Simulation summary

We ran r²SCAN+D3(BJ) on ordered SrBr0.75Cl1.25 [Pm, #6] and found that its energy of mixing from SrBr2 and SrCl2 in the Pnma structure is 9.917 meV/atom.